Calculated properties

We ran BEEF-vdW on rev-vdW-DF2 geometries on an ordered monolayer of the alkene C13H24 (Si-H* + R-CH=CH2 → Si-CH2CH2R*, R = undec-10-enyl) on Si(111) with every atop Si site capped by one H atom (5.21 molecules per square nanometre, with 2 in the computational cell) (remark: this kind of calculation missed its lab check; such changes were mostly too negative) and found that its work function change upon coating (vacuum level shift, no band bending) is -0.57 eV. We ran optB88-vdW on rev-vdW-DF2 geometries on an ordered monolayer of the alkene C12H7F17 (C-H* + R-CH=CH2 → C-CH2CH2R*, R = 1H,1H,2H,2H-perfluorodecyl) on diamond(111) with complete H termination of the top C atoms, one H each (3.65 molecules per square nanometre, with 2 in the computational cell) (remark: this kind of calculation missed its lab check; such changes were mostly too negative) and found that its work function change upon coating (vacuum level shift, no band bending) is 1.21 eV. When an ordered monolayer of the amine C12H27N (R-NH2 → RNH2*, R = dodecyl) on adsorbate-free Pt(111) surface (3.75 molecules per square nanometre, with 1 in the computational cell) is calculated with optB88-vdW on rev-vdW-DF2 geometries (remark: this kind of calculation missed its lab check; such changes were mostly too negative; noisy by about 0.05 eV), the ΔΦ is -3.15 eV. We ran optB88-vdW on rev-vdW-DF2 geometries on an ordered monolayer of the alcohol C10H5F17O (R-OH → RO* + H*, R = 1H,1H,2H,2H-perfluorodecyl, H* on a surface anion) on unpassivated (110) face of rutile-structured SnO2 (2.33 molecules per square nanometre, with 1 in the computational cell) (remark: this kind of calculation missed its lab check; sensitive to the slab's thickness; such changes were mostly too negative) and found that its work function change upon coating (vacuum level shift, no band bending) is -0.28 eV. When an ordered monolayer of the phosphonic acid C4H11O3P (R-PO(OH)2 → RPO3H* + ½ H2, R = butyl) on clean ZrN(100) surface (3.82 molecules per square nanometre, with 2 in the computational cell) is calculated with rev-vdW-DF2 (remark: this kind of calculation missed its lab check; such changes were mostly too negative), the ΔΦ is 0.18 eV. We ran optB88-vdW on rev-vdW-DF2 geometries on an ordered monolayer of the phosphonic acid C7H9O3P (R-PO(OH)2 → RPO3H* + H*, R = benzyl, H* on a surface anion) on pristine α-Al2O3(0001) (2.56 molecules per square nanometre, with 1 in the computational cell) (remark: this kind of calculation missed its lab check; such changes were mostly too negative; protons moved, so the layer isn't quite the equation's product; includes a rearrangement of the surface) and found that its work function change upon coating (vacuum level shift, no band bending) is -0.18 eV. When an ordered monolayer of the amine C4H11N (R-NH2 → RNH2*, R = butyl) on bare rutile GeO2(110) (3.74 molecules per nm², 2 per cell) is calculated with r2SCAN+rVV10 on rev-vdW-DF2 geometries (remark: this kind of calculation missed its lab check; sensitive to the slab's thickness; such changes were mostly too negative), the work function change upon coating (vacuum level shift, no band bending) is -3.32 eV. When an ordered monolayer of the carboxylic acid C3H6O2 (R-COOH → RCOO* + ½ H2, R = ethyl) on bare Ta(110) (4.35 molecules per nm², 1 per cell) is calculated with optB88-vdW on rev-vdW-DF2 geometries (remark: this kind of calculation missed its lab check; such changes were mostly too negative; noisy by about 0.05 eV; a carboxylate has bent over, and binds through its carbon too), the ΔΦ is -1.55 eV. When an ordered monolayer of the phosphonic acid C12H24F3O3P (R-PO(OH)2 → RPO3H* + ½ H2, R = 12,12,12-trifluorododecyl) on adsorbate-free Rh(111) surface (4.02 molecules per square nanometre, with 1 in the computational cell) is calculated with r2SCAN+rVV10 on rev-vdW-DF2 geometries (remark: this kind of calculation missed its lab check; such changes were mostly too negative), the ΔΦ is -0.61 eV. We ran BEEF-vdW on rev-vdW-DF2 geometries on an ordered monolayer of the thiol C6H5F9S (R-SH → RS* + H*, R = 1H,1H,2H,2H-perfluorohexyl, H* on a surface anion) on bare rutile TiO2(110) (2.09 molecules per nm², 2 per cell) (remark: this kind of calculation missed its lab check; sensitive to the slab's thickness; such changes were mostly too negative) and found that its work function change upon coating (vacuum level shift, no band bending) is 0.18 eV. We ran optB88-vdW on rev-vdW-DF2 geometries on an ordered monolayer of the thiol C11H22S (R-SH → RS* + ½ H2, R = undec-10-enyl) on adsorbate-free Ni(111) surface (3.85 molecules per square nanometre, with 1 in the computational cell) (remark: this kind of calculation missed its lab check; such changes were mostly too negative; noisy by about 0.05 eV) and found that its ΔΦ is -1.07 eV. We ran optB88-vdW on rev-vdW-DF2 geometries on an ordered monolayer of the carboxylic acid C12H22O2 (R-COOH → RCOO* + ½ H2, R = undec-10-enyl) on clean TiN(100) surface (4.48 molecules per square nanometre, with 2 in the computational cell) (remark: this kind of calculation missed its lab check; such changes were mostly too negative; noisy by about 0.05 eV) and found that its ΔΦ is 0.48 eV. When an ordered monolayer of the thiol C12H10S (R-SH → RS* + ½ H2, R = biphenyl-4-yl) on bare NiAl(110) (4.33 molecules per nm², 2 per cell) is calculated with r2SCAN+rVV10 on rev-vdW-DF2 geometries (remark: this kind of calculation missed its lab check; such changes were mostly too negative), the ΔΦ is -1.58 eV. We ran optB88-vdW on rev-vdW-DF2 geometries on an ordered monolayer of the phosphonic acid C7H9O3P (R-PO(OH)2 → RPO3H* + ½ H2, R = benzyl) on adsorbate-free Ag(111) surface (4.63 molecules per square nanometre, with 2 in the computational cell) (remark: this kind of calculation missed its lab check; such changes were mostly too negative; noisy by about 0.05 eV) and found that its ΔΦ is -0.03 eV. When an ordered monolayer of the amine C4H11N (R-NH2 → RNH2*, R = butyl) on adsorbate-free Re(0001) surface (4.36 molecules per square nanometre, with 2 in the computational cell) is calculated with r2SCAN+rVV10 on rev-vdW-DF2 geometries (remark: this kind of calculation missed its lab check; such changes were mostly too negative), the ΔΦ is -2.93 eV. When an ordered monolayer of the thiol C10H5F17S (R-SH → RS* + ½ H2, R = 1H,1H,2H,2H-perfluorodecyl) on adsorbate-free Pd(111) surface (2.54 molecules per square nanometre, with 1 in the computational cell) is calculated with r2SCAN+rVV10 on rev-vdW-DF2 geometries (remark: this kind of calculation missed its lab check; r2SCAN+rVV10's magnetism here may be an artefact; such changes were mostly too negative), the ΔΦ is -0.24 eV. When an ordered monolayer of the carboxylic acid C11H5F17O2 (R-COOH → RCOO* + ½ H2, R = 1H,1H,2H,2H-perfluorodecyl) on bare Nb(110) (2.61 molecules per nm², 1 per cell) is calculated with rev-vdW-DF2 (remark: this kind of calculation missed its lab check; such changes were mostly too negative; a carboxylate has bent over, and binds through its carbon too), the ΔΦ is 0.05 eV. When an ordered monolayer of the phosphonic acid C6H2F5O3P (R-PO(OH)2 → RPO3H* + ½ H2, R = pentafluorophenyl) on adsorbate-free W(110) surface (2.83 molecules per square nanometre, with 1 in the computational cell) is calculated with BEEF-vdW on rev-vdW-DF2 geometries (remark: this kind of calculation missed its lab check; such changes were mostly too negative), the ΔΦ is -0.97 eV. When an ordered monolayer of the amine C8H19N (R-NH2 → RNH2*, R = octyl) on bare Al(111) (3.63 molecules per nm², 1 per cell) is calculated with r2SCAN+rVV10 on rev-vdW-DF2 geometries (remark: this kind of calculation missed its lab check; such changes were mostly too negative; a thicker slab binds a little more weakly), the ΔΦ is -2.53 eV. We ran BEEF-vdW on rev-vdW-DF2 geometries on an ordered monolayer of the thiol C12H26S (R-SH → RS* + ½ H2, R = dodecyl) on unpassivated θ-TaN(0001), Ta-terminated (3.84 molecules per square nanometre, with 2 in the computational cell) (remark: this kind of calculation missed its lab check; such changes were mostly too negative) and found that its ΔΦ is -1.80 eV. When an ordered monolayer of the phosphonic acid C10H6F17O3P (R-PO(OH)2 → RPO3H* + H*, R = 1H,1H,2H,2H-perfluorodecyl, H* on a surface anion) on bare hexagonal La2O3(0001) (2.49 molecules per nm², 1 per cell) is calculated with r2SCAN+rVV10 on rev-vdW-DF2 geometries (remark: this kind of calculation missed its lab check; such changes were mostly too negative; protons moved, so the layer isn't quite the equation's product; includes a rearrangement of the surface), the work function change upon coating (vacuum level shift, no band bending) is -0.22 eV. When an ordered monolayer of the aminosilane C16H34F3NSi (O-H* + R-SiMe2(NMe2) → O-SiMe2R* + HNMe2, R = 12,12,12-trifluorododecyl) on OH-terminated 4H-SiC(0001), one OH per outermost Si atom (2.04 molecules per square nanometre, with 1 in the computational cell) is calculated with rev-vdW-DF2 (remark: this kind of calculation missed its lab check; on the hexagonally stacked one of this polytype's two terraces; such changes were mostly too negative; the uncoated slab has two close forms, which differ in work function; the reference surface relaxed to a lower form), the work function change upon coating (vacuum level shift, no band bending) is 0.65 eV. We ran r2SCAN+rVV10 on rev-vdW-DF2 geometries on an ordered monolayer of the carboxylic acid C8H8O2 (R-COOH → RCOO* + ½ H2, R = benzyl) on adsorbate-free Mo(110) surface (3.58 molecules per square nanometre, with 1 in the computational cell) (remark: this kind of calculation missed its lab check; such changes were mostly too negative; a carboxylate has bent over, and binds through its carbon too) and found that its ΔΦ is -0.80 eV. We ran rev-vdW-DF2 on an ordered monolayer of the carboxylic acid C7H6O2 (R-COOH → RCOO* + H*, R = phenyl, H* on a surface anion) on uncoated wurtzite-phase ZnO (10-10) (2.98 molecules per square nanometre, with 1 in the computational cell) (remark: this kind of calculation missed its lab check; such changes were mostly too negative) and found that its work function change upon coating (vacuum level shift, no band bending) is -0.89 eV.